Calculated properties

Formula & Space group & System & Functional & Remark & Result \\
\hline
interstitial Ge in amorphous Al2O3 & - & charge +4, Fermi level at mid-gap, mean over cells' lowest sites & DD-PBE0 on r2SCAN geometries & not checked against measurements; a learned potential made the glass & solution energy (atomic Ge reference) -1.82 eV \\
cubic WN & Pm-3m & Mn_N defect & RPBE on r2SCAN geometries & not checked against measurements & solution energy of Mn relative to bulk Mn and N2 1.33 eV \\
hexagonal MoC & P-6m2 & Ru_Mo defect & RPBE on r2SCAN geometries & not checked against measurements & heat of solution of ruthenium (references: bulk Ru and bulk Mo) 0.94 eV \\
amorphous sp² network of BN & - & one HF molecule, at one cell's lowest site, centred 2.79 Å from the nearest atom of the undisturbed glass, closest contact H to N 1.75 Å & r2SCAN+rVV10 & not checked against measurements; the glass is a bond-switching model; for the intact gas, which may also react with the glass & gas insertion energy E_ins (w.r.t. the free gas, negative for binding) -0.67 eV; zero-point energy (ZPE) contribution to the energy of solution 0.07 eV \\
interstitial Pb in amorphous Si3N4 & - & charge 0, mean over cells' lowest sites & DD-PBE0 on r2SCAN geometries & not checked against measurements; a learned potential made the glass; the guest binds to a flaw of the glass in some cells & solution energy (atomic Pb reference) -0.89 eV \\
cubic Mo & Im-3m & Br_i defect, most stable site, Br taken from Br2 gas & RPBE on rescaled r2SCAN geometries & not checked against measurements; the small cell strains the interstitial, raising its energy & solution energy without ZPE correction 8.50 eV; solution energy including r2SCAN zero-point energy 8.54 eV \\
cubic Al3Sc & Pm-3m & O at a vacancy trap on the Sc sublattice, O next to 3 Al, including the vacancy's formation, O taken from O2 gas, removed Sc referred to the pure element & RPBE on rescaled r2SCAN geometries & not checked against measurements & solution energy without ZPE correction -0.58 eV; solution energy including r2SCAN zero-point energy -0.54 eV \\
interstitial In in amorphous Ru50Ta50 & - & relaxed from the largest voids, mean over sites & RPBE on r2SCAN geometries & not checked against measurements; a learned potential made the glass & heat of solution relative to bulk In 1.11 eV \\
interstitial Al in amorphous Ga2O3 & - & charge +3, Fermi level at mid-gap, mean over cells' lowest sites & DD-PBE0 on r2SCAN geometries & not checked against measurements; a learned potential made the glass & solution energy (atomic Al reference) -10.63 eV \\
interstitial Co in amorphous HfO2 & - & charge -1, Fermi level at mid-gap, mean over cells' lowest sites & DD-PBE0 on r2SCAN geometries & not checked against measurements; a learned potential made the glass; the glass settled further in some cells & solution energy (atomic Co reference) 0.32 eV \\
extra Mo atom in organosilicate glass (SiCOH) with CH2 as a quarter of its bridges & - & charge +3, Fermi level at mid-gap, mean over cells' lowest sites & PBEsol on r2SCAN geometries & not checked against measurements; the glass is a bond-switching model & heat of solution relative to bulk Mo 10.15 eV; solution energy (atomic Mo reference) 3.04 eV \\
interstitial Mo in 42% H a-SiC:H & - & charge +2, Fermi level at mid-gap, mean over cells' lowest sites & DFT (r2SCAN) & not checked against measurements; the glass is a bond-switching model & heat of solution relative to bulk Mo 4.90 eV; solution energy (atomic Mo reference) -0.71 eV \\
cubic Ni3Al & Pm-3m & Cl at a vacancy trap on the Ni sublattice, Cl next to 4 Ni and 4 Al, including the vacancy's formation, Cl taken from HCl with release of H2, removed Ni referred to the pure element & PBEsol on rescaled r2SCAN geometries & not checked against measurements; run without spin, though r2SCAN would give the crystal moments & solution energy without ZPE correction 2.80 eV; solution energy including r2SCAN zero-point energy 2.79 eV \\
interstitial Cu in amorphous La2Si2O7 & - & charge +1, Fermi level at mid-gap, mean over cells' lowest sites & DD-PBE0 on r2SCAN geometries & not checked against measurements; a learned potential made the glass; the glass settled further in some cells & solution energy (atomic Cu reference) -2.65 eV \\
extra barium atom in fluorosilicate glass (SiOF) with F content of 7% & - & charge 0, mean over cells' lowest sites & HSE06 on r2SCAN geometries & not checked against measurements; the glass is a bond-switching model & solution energy (atomic Ba reference) -2.46 eV \\
porous organosilicate glass (SiCOH) with two methyl groups to three Si (modelled as Si27C18O45H54) & - & one He atom, at one cell's lowest site, centred 2.78 Å from the nearest atom of the undisturbed glass, closest contact He to H 2.80 Å & rev-vdW-DF2 on r2SCAN+rVV10 geometries & not checked against measurements; the glass is a bond-switching model & gas insertion energy E_ins (w.r.t. the free gas, negative for binding) -0.04 eV \\